| formula | method | remark | E_a relative to separately adsorbed reactants [eV] |
|---|---|---|---|
| reaction Mo(Cp)* + O* → Mo* + cyclo[CH(O)CHCHCHCH]* on Mo(111) | optB88-vdW//rev-vdW-DF2 | the same calculation in rev-vdW-DF2 missed its lab check; a lower path, on which other bonds change too, may exist; only an estimate, as no saddle converged | 3.33 |